Calculated properties

SnPtS2Te2 [#10], -3.6% uniaxial strain along [100], other dimensions held | optB88-vdW | wavenumber of the lowest-lying optical phonon at the Brillouin zone centre (negative if imaginary): 72.49 cm⁻¹
ordered Hg0.5Cd0.25Zn0.25Te [#82] | r2SCAN meta-GGA | harmonic mean of the directional hole effective masses: 0.093 m_0